DFT results

* gaseous SiH(NEt2), name: (diethylamido)hydridosilicon: ωB97M-V//ωB97X-D3(BJ) (remark: not checked against measurements) vertical ionization energy 8.33 eV, adiabatic ionization energy 7.86 eV
* gaseous InH3(PH3), name: trihydrido(phosphine)indium: B2GP-PLYP-D3(BJ)//ωB97X-D3(BJ) (remark: not checked against measurements) vertical ionization energy 9.70 eV, adiabatic ionization energy (the cation is in loosely held pieces) 7.24 eV, adiabatic electron affinity (the anion is in loosely held pieces) 0.14 eV, anion vertical detachment energy (the anion is in loosely held pieces) 1.25 eV
* gaseous Sn(OH)(OiPr), name: hydroxo(isopropoxo)tin: ωB97M-V//ωB97X-D3(BJ) (remark: not checked against measurements) vertical ionization energy 9.41 eV, adiabatic ionization energy 8.78 eV, vertical electron affinity 0.37 eV, adiabatic electron affinity 0.62 eV, anion vertical detachment energy 0.97 eV
* gaseous GaMe3(PH3), name: trimethyl(phosphine)gallium: B2GP-PLYP-D3(BJ)//ωB97X-D3(BJ) (remark: not checked against measurements) vertical ionization energy 8.94 eV, adiabatic ionization energy 7.90 eV
* gaseous WF4Cl, name: chlorotetrafluorotungsten: B2GP-PLYP-D3(BJ)//ωB97X-D3(BJ) (remark: not checked against measurements) vertical ionization energy 9.13 eV, adiabatic ionization energy 8.77 eV, vertical electron affinity 1.69 eV, adiabatic electron affinity 2.53 eV, anion vertical detachment energy 3.11 eV
* gaseous GeCl, name: chlorogermylidyne radical: CCSD(T)//ωB97X-D3(BJ) (remark: not checked against measurements) vertical ionization energy 7.49 eV, adiabatic ionization energy 7.37 eV, vertical electron affinity 1.15 eV, adiabatic electron affinity 1.29 eV, anion vertical detachment energy 1.45 eV
* gaseous SiCl3(NiPr2), name: trichloro(diisopropylamino)silane: PBE0-D3(BJ)//ωB97X-D3(BJ) (remark: not checked against measurements) vertical ionization energy 8.50 eV, adiabatic ionization energy 8.05 eV, adiabatic electron affinity 0.23 eV, anion vertical detachment energy 2.36 eV
* gaseous WOBr, name: bromooxotungsten: B2GP-PLYP-D3(BJ)//ωB97X-D3(BJ) (remark: not checked against measurements) vertical ionization energy 8.84 eV, adiabatic ionization energy 8.25 eV, vertical electron affinity 1.77 eV
* gaseous Co(CO)2(NO)(NCMe), name: (acetonitrile)dicarbonyl(nitrosyl)cobalt: B2GP-PLYP-D3(BJ)//ωB97X-D3(BJ) (remark: not checked against measurements) vertical ionization energy 7.71 eV, adiabatic ionization energy 6.49 eV
* gaseous Ru(PhEt)(dmbd), name: (2,3-dimethylbutadiene)(ethylbenzene)ruthenium: B2GP-PLYP-D3(BJ)//ωB97X-D3(BJ) (remark: not checked against measurements) vertical ionization energy 6.94 eV, adiabatic ionization energy 6.37 eV
* gaseous As(tBu), name: (tert-butyl)arsenic: r²SCAN-D4//ωB97X-D3(BJ) (remark: not checked against measurements) vertical ionization energy 8.46 eV, adiabatic ionization energy (the cation is rearranged) 7.79 eV, vertical electron affinity 0.80 eV, adiabatic electron affinity 0.90 eV, anion vertical detachment energy 0.89 eV
* gaseous BCl2I, name: dichloroiodoborane: ωB97M-V//ωB97X-D3(BJ) vertical ionization energy 9.93 eV, adiabatic ionization energy 9.70 eV
* gaseous SbO(OH)2, name: dihydroxooxoantimony: r²SCAN-D4//ωB97X-D3(BJ) (remark: not checked against measurements) vertical ionization energy 10.23 eV, adiabatic ionization energy (the cation is rearranged) 9.28 eV, vertical electron affinity 2.83 eV, adiabatic electron affinity 3.25 eV, anion vertical detachment energy 3.45 eV
* gaseous AlH2, name: aluminium dihydride: B2GP-PLYP-D3(BJ)//ωB97X-D3(BJ) (remark: not checked against measurements) vertical ionization energy 7.87 eV, vertical electron affinity 0.60 eV, adiabatic electron affinity 0.93 eV, anion vertical detachment energy 1.23 eV
* gaseous Bi(NH2), name: amidobismuth: PBE0-D3(BJ)//ωB97X-D3(BJ) (remark: not checked against measurements) vertical ionization energy 7.49 eV, adiabatic ionization energy 7.36 eV, vertical electron affinity 0.84 eV, adiabatic electron affinity 0.95 eV, anion vertical detachment energy 0.96 eV
* gaseous B(PH3), name: (phosphine)boron: r²SCAN-D4//ωB97X-D3(BJ) (remark: not checked against measurements; a ground state's spin is unsure) vertical ionization energy 7.41 eV, adiabatic ionization energy 7.18 eV, vertical electron affinity 0.59 eV, adiabatic electron affinity 0.97 eV